DFT results

crystal; space group; method; result
CsCeCl3; Pnma, #62; r²SCAN+U; E_form -2.31 eV/atom
Co2MnSn; Fm-3m, #225; r2SCAN; "modulus of elasticity in shear 92 GPa; elastic modulus (E) 235 GPa"
MoFe3Au3ZnSn; P4mm, #99; r2SCAN; cell volume per atom 16.3 Å³ per atom
ordered HfNbMn3Ga0.5Al0.5; P3m1, #156; r2SCAN; "maximum local magnetic moment 3.05 μB; magnetization 0.01 T; abs(P(EF)) 1 %; E(lowest non-FM order) − E(FM) -136 meV per magnetic atom"
Ra2Ba4Au3Sb3; Amm2, #38; r²SCAN+rVV10; magnetic moment per atom 0.00 μ_B/atom
TlCd3O(OH)4F3; P1, #1; r²SCAN+rVV10; cell volume per atom 11.3 Å³ per atom
Na2CoAlO4; R-3m, #166; r2SCAN; "mass per unit volume 4.36 g/cc; formation energy ΔEcp relative to the most competing phases 15 meV per atom; E_coh per atom 4.91 eV/atom"
TlMg2OsO6; P1, #1; HSE06; E_form -1.59 eV/atom